Calculated properties

Crystal	Space group	System	Theory	Work function Φ [eV]
Mg8IrAu2	C2/m, no. 12	(20-1) face, Mg-terminated, with Au beneath	r2SCAN	3.42
Sr8Fe3N8	C2/m, no. 12	(100) face, terminated by half a plane of Sr, with N and Sr beneath	r2SCAN	2.39
Gd4B3C4	P2/m	(010) surface, ending in Gd2BC2 over Gd2B2C2	r2SCAN	3.55
Cr6C2N	P-31m, no. 162	(0001) face, terminated by 2 Cr, with Cr beneath	r2SCAN	4.90
Ni2In-type MnNiGe	-	(10-10) face, NiGe-terminated, with 2 Mn beneath	r2SCAN	4.89
MoP4 (molybdenum tetraphosphide)	C2/c, no. 15	(010) face, terminated by 2 P, with Mo beneath	r2SCAN	4.62
Y2Mo2C3	C2/m	(100) surface, ending in half a plane of C over Y	r2SCAN	4.28
Sr3BiO6	R-3, no. 148	(11-23) face, Bi-terminated, with O beneath	r2SCAN	4.67
La3Os2O10	C2/m, no. 12	(001) face, Os-terminated, with 2 O, O, O, 2 La, O, O, 2 O, Os and O beneath	r2SCAN	6.19
Heusler Ni2HfAl	Fm-3m, no. 225	(110) face, Ni2HfAl-terminated, with Ni2HfAl beneath	r2SCAN	4.10
La3Pt3Bi4	I-43d, no. 220	(110) face, terminated by 2 Bi, with LaPt beneath	r²SCAN+rVV10	4.37
FeCoP	Pnma, no. 62	(001) face, Fe-terminated, with P beneath	r2SCAN	4.48
YScMg2Ag4	R-3m, no. 166	(0001) face, Ag-terminated, with Mg beneath	r2SCAN	3.60
Ca3Ag2Al7	R-3m	(01-12) surface, ending in AgAl2 over Ca	r2SCAN	3.59
Sb16Te3	R-3m, no. 166	(10-14) face, Sb-terminated, with Sb, Sb, Te and Sb beneath	r²SCAN+rVV10	4.36
HfTe5 (hafnium pentatelluride)	Cmcm, no. 63	(041) face, terminated by Te (out of 3 Te), with Te, Hf, Te, 3 Te, 2 Te (out of 3 Te) and Te beneath	r²SCAN+rVV10	4.75
GdMn4Al8	I4/mmm, no. 139	(101) face, terminated by half a plane of Al, with GdMn2Al2 beneath	r2SCAN	4.01
CsCl-type LaCd	Pm-3m	(111) surface, ending in La over Cd	r2SCAN	2.39
half-Heusler HfPdSn	-	(100) face, HfSn-terminated, with Pd beneath	r2SCAN	3.86
Yb2MgS4 thiospinel	-	(100) face, terminated by half a plane of Mg, with Yb2S4 beneath	r2SCAN	5.67
Nb3In	Pm-3n, no. 223	(211) face, Nb-terminated, with NbIn beneath	r2SCAN	4.01
FeIr7	Fm-3m, no. 225	(100) face, FeIr3-terminated, with 4 Ir beneath	r2SCAN	5.35
Sc3SeS2	Immm, no. 71	(011) face, Se-terminated, with Sc beneath	r2SCAN	4.39
La8CoRuRh2	P2/m, no. 10	(010) face, terminated by half a plane of La2Rh, with La2Ru beneath	r2SCAN	2.65
RuPSe	P21/c	(001) surface, ending in P over Se	r2SCAN	4.96
TiRhPtIn	I-4m2	(001) surface, ending in TiIn over RhPt	r2SCAN	4.08
cubic Laves phase CaAl2	-	(100) face, terminated by half a plane of Al, with Ca beneath	r2SCAN	3.29
Ta8CN7	Fm-3m	(100) surface, ending in Ta4N4 over Ta4CN3	r2SCAN	2.93
Sc6CoSb2	P-62m	(11-20) surface, ending in Sc over 2 Sc	r2SCAN	3.15
Rh5B4	P6_3/mmc, no. 194	(10-10) face, terminated by Rh (out of Rh3B4), with 2 B (out of Rh3B4), half a plane of Rh, Rh3B2 (out of Rh3B4), Rh2B4 (out of Rh3B4) and 4 Rh beneath	r2SCAN	4.95
In5Bi	R32, no. 155	(01-12) face, InBi-terminated, with In beneath	r2SCAN	4.06
AgInSbS4	Imma, no. 74	(101) face, terminated by half a plane of Sb, with Ag beneath	r2SCAN	5.26